Calculated properties

We ran DFT-PBEsol on Sr₂TiPbO₆ (space group No. 123) (at 6 GPa) and found that its average volume per atom is 13.3 Å3/atom.

We ran PET-OMat-S (machine-learned potential) on Ag₄PdCuSn₂ (space group No. 6) (+1.5% biaxial strain in the (001) plane) and found that its average volume per atom is 18.2 Å3/atom.

We ran revPBE on Ga₂CS (space group No. 156) and found that its calculated direct band gap is 1.064 eV.

We ran DFT-PBE on Li₃VTe₄ (space group No. 221) and found that its near-Fermi-level density of states (DOS, window half-width ≈ 0.2 eV) is 0.911 states/eV per atom, its spin polarization near the Fermi level is 77.63 % and its maximum local spin moment is 4.121 Bohr magnetons.